DFT results

At the r2SCAN+rVV10 level, an inhibitor layer of benzaldehyde (bound by benzaldehyde → C7H5O* + ½ H2) on bare (0001) face of ruthenium (1.57 nm² supercell, coverage of 0.6 molecules/nm²) shows a mean length of the O-Ru bonds to the surface of 2.10 Å, a mean length of the C-Ru bonds to the surface of 2.27 Å, a mean Bader charge of a molecule's largest adsorbed fragment of -0.90 e and a change in the cell's dipole moment from the uninhibited surface (positive if its positive end points outward) of 0.42 e Å.